DFT results

Calculations on gaseous OsMe4 (name: tetramethylosmium) with ωB97M-V//ωB97X-D3(BJ) yield an Os 5d contribution to the orbital from which the electron is removed in vertical ionisation of 87 %, a H 1s contribution to the orbital from which the electron is removed in vertical ionisation of 11 % and a r.m.s. radius of the orbital that loses an electron on vertical ionisation of 1.4 Å.

Calculations on gaseous OsBr2 (name: osmium dibromide) with ωB97M-V//ωB97X-D3(BJ) yield an Os 5d contribution to the orbital from which the electron is removed in vertical ionisation of 54 %, an Os 6s contribution to the orbital from which the electron is removed in vertical ionisation of 43 % and a r.m.s. radius of the orbital that loses an electron on vertical ionisation of 1.4 Å.